Simulation summary

With r²SCAN, we obtain for Ag3Au2Ga3 (Cmcm, orthorhombic) a nearest neighbours (Ga–Ga) of 2.58 Å, a nearest neighbours (Au–Ga) of 2.61 Å and a nearest neighbours (Ag–Ga) of 2.78 Å.

With r2SCAN+rVV10, we obtain for Cs2LaInBr6 (P21/c) a nearest neighbours (La–Br) of 2.93 Å, a nearest neighbours (In–Br) of 3.18 Å and a nearest neighbours (Cs–Br) of 3.60 Å.

Calculations on Na2MgS2 (Ibam) with r²SCAN yield a nearest neighbours (Mg–S) of 2.44 Å and a nearest neighbours (Na–S) of 2.75 Å.

With r²SCAN, we obtain for CdO (P3m1) a nearest neighbours (Cd–O) of 2.19 Å.

With r²SCAN, we obtain for La2Ir4GaSn3 (P-4m2, tetragonal) a nearest neighbours (Ir–Ga) of 2.61 Å, a nearest neighbours (Ir–Sn) of 2.61 Å and a nearest neighbours (La–Ir) of 3.38 Å.

Calculations on GaTiV3Se8 (R3m) with r²SCAN yield a nearest neighbours (Ga–Se) of 2.42 Å, a nearest neighbours (Ti–Se) of 2.45 Å and a nearest neighbours (V–Se) of 2.45 Å.

With r2SCAN+U, we obtain for CuPdO3 (P-1, triclinic) a nearest neighbours (Cu–O) of 1.91 Å and a nearest neighbours (Pd–O) of 1.99 Å.

Calculations on Ag4ScF7 (C2/m, monoclinic) with r²SCAN yield a nearest neighbours (Sc–F) of 1.99 Å and a nearest neighbours (Ag–F) of 2.26 Å.